Simulation summary

At the DFT-r2SCAN level, Sn₃O₄ [P4₂/mbc] shows an elastic constant (C11) of 75.1 GPa, an elastic constant (C12) of 69.5 GPa, an elastic constant (C13) of 36.0 GPa, an elastic constant (C33) of 164 GPa, an elastic constant (C44) of 24.4 GPa and an elastic constant (C66) of 42.5 GPa. At the DFT-r2SCAN level, NbAm₂KO₆ [C2/m] shows an electron effective mass of 9.50 m_e.